DFT results

rev-vdW-DF2 predicts that the band of the antisymmetric Si-O stretch of O bonded to two Si (one mode per cell) at the reacting site after the step O-H* + SiMe3(NEt2) → O-SiMe2(NEt2)* + CH4 on SiO$_2$(101) (α-cristobalite, 4.9 single silanols/nm²) (simulation cell of 1.6 nm²) (remark: the product may have lower forms) has a mean length of the bonds involved in the stretch of 1.633 Å.
r2SCAN+rVV10 on rescaled PBEsol geometries predicts that the Ga impurity on the (110) surface of Mo (molybdenum) [Im$\bar{3}$m] (unreconstructed vicinal (5 4 $\bar{1}$) surface, steps along [1$\bar{1}$1], terrace width 11.5 Å, one Ga atom per 8.1 Å of step length) (remark: this method missed its lab check) has an E$_{terrace}$ − E$_{step}$ (total energies at the most stable site of each kind, positive if the step is preferred) of 0.23 eV, a step energy change Δβ per unit length (Ga moved from terrace to step) of -28 meV/Å, a log₁₀(θ$_{step}$/θ$_{terrace}$) for the most favorable step and terrace sites in the dilute Boltzmann limit at 25 °C of 3.9, a log₁₀(θ$_{step}$/θ$_{terrace}$) for the most favorable step and terrace sites in the dilute Boltzmann limit at 200 °C of 2.5 and a log₁₀(θ$_{step}$/θ$_{terrace}$) for the most favorable step and terrace sites in the dilute Boltzmann limit at 400 °C of 1.7.
r2SCAN-D4//ωB97X-D3(BJ) predicts that an intermediate of the gas-phase ligand exchange IrF6 + In(CH3)3 → Ir(CH3)F5 + In(CH3)2F (quartet, whose only reacting bonds are the old Ir-F and the new In-F) (remark: not checked against measurements; strong spin-orbit coupling is left out) has a 298 K enthalpy referenced to the isolated reactants of -161.0 kJ/mol.
r2SCAN+rVV10 gives Co_3 on a bare (110)-oriented rutile TiO$_2$ substrate (most stable flat-lying geometry) (remark: an atom lies within the surface; the lowest form lies wholly beneath the top layer; depends on the slab's thickness) a r$_{min}$(Co-Co) within the cluster of 3.00 Å, a d$_{min}$ to surface O of 1.97 Å, a cluster charge by Bader (QTAIM) partitioning of 2.91 e, a μ$_{spin}$(cluster), Hirshfeld of 2.0 μ_B and a binding energy of the cluster to the surface, relative to the free cluster in the same frozen geometry (positive if bound) of 7.86 eV.